DFT results

With r2SCAN on HSE06 geometries, we obtain for O on N's site next to a vacancy of N in wurtzite AlN (space group P63mc) (charge -1, spin 1/2, about Cs symmetry, nucleus: Al with 3 N at 1.91 to 1.95 Å, 2.65 Å from the atom with the most spin, mean of 2 alike) a ²⁷Al quadrupolar coupling constant of 5.44 MHz and a Voronoi spin population of the atom of 0.194 electrons.

With DD-PBE0 on HSE06 geometries, we obtain for interstitial C in alpha-Al2O3 (space group R-3c) (charge +1, spin 1/2, about C1 symmetry, nucleus: Al with 6 O at 1.82 to 2.11 Å, 2.77 Å from the atom with the most spin) (remark: this charge is never the stable one) a ²⁷Al quadrupolar coupling constant of 5.30 MHz and a Voronoi spin population of the atom of 0.007 electrons.

With DD-PBE0 on HSE06 geometries, we obtain for Al incorporated on the Ga sublattice neighboring interstitial N (Al(Ga)–N(i)) in GaN (charge 0, spin 1/2, about C1 symmetry, nucleus: Al with 5 N at 1.85 to 2.15 Å, part of the defect, 1.85 Å from the atom with the most spin) a ²⁷Al quadrupolar coupling constant of 9.51 MHz and a Voronoi spin population of the atom of 0.008 electrons.

Calculations on a substitutional Al atom neighboring a Cr interstitial defect (Al(Si)–Cr(i)) in Si (charge +1, spin 2, about Cs symmetry, nucleus: Al with 4 Si at 2.36 to 2.55 Å and 1 Cr at 2.48 Å, part of the defect, 2.48 Å from the atom with the most spin) with r2SCAN on HSE06 geometries yield a ²⁷Al quadrupolar coupling constant of -16.8 MHz and a Voronoi spin population of the atom of 0.006 electrons.